[r2SCAN with HSE06 band edges] HfZrO4 in P-1, interstitial Pt, an ordered alloy (remark: a further charge may be stable; a lower state may be missing): highest stable charge = 4 e, lowest stable charge = -2 e
[HSE06] monoclinic ordered Ga₀.₁₂₅Al₀.₈₇₅N in Cm, monoclinic, Ba at the Al position, ordered compound, not a random alloy, Wyckoff site 2a, 4 × N at d_avg = 1.90 Å (remark: a lower state may be missing; a further charge may be stable; not checked against measurements): highest stable charge = 2 e, lowest stable charge = -1 e
[DD-RSH-CAM] orthorhombic ordered Mg₀.₅Zn₀.₅O in Pmc2₁, orthorhombic, Sn at the Zn position, ordered phase of the alloy (remark: a further charge may be stable): highest stable charge = 2 e, lowest stable charge = 0.00 e
[r2SCAN with HSE06 band edges] cubic ordered Ga₀.₈₇₅Al₀.₁₂₅As in F4̄3m, cubic, P at the Al position, ordered phase of the alloy: highest stable charge = 2 e, lowest stable charge = 0.00 e
[DD-RSH-CAM] cubic ordered In₀.₂₅Al₀.₇₅P in P4̄3m, cubic, vanadium at the In position, ordered phase of the alloy (remark: this method missed its lab check): highest stable charge = 0.00 e, lowest stable charge = -1 e
[HSE06] cubic ordered Mg₀.₁₂₅Zn₀.₈₇₅Se in F4̄3m, cubic, interstitial Li, ordered phase of the alloy (remark: a lower state may be missing; this method missed its lab check): highest stable charge = 1 e, lowest stable charge = 0.00 e
[HSE06] cadmium telluride CdTe, Bi at the Te position (remark: not checked against measurements): highest stable charge = 1 e, lowest stable charge = -1 e
[HSE06] alpha-quartz SiO₂ in P3₂21, trigonal, Sc at the Si position (remark: a charge may not be stable; the carriers may be the host's own; not checked against measurements): highest stable charge = 3 e